DFT results

| crystal | space group | case | method | V/N [Å³ per atom] |
|---|---|---|---|---|
| Mn3Co | P63/mmc | P = 2 GPa | DFT (PBEsol) | 10.1 |
| PtIrGeSi | Pm | - | DFT (r2SCAN) | 15.3 |
| VSi | P213 | - | DFT (r2SCAN) | 13.1 |
| CdSn4Se5 | I4/mmm | - | DFT (r2SCAN) | 26.7 |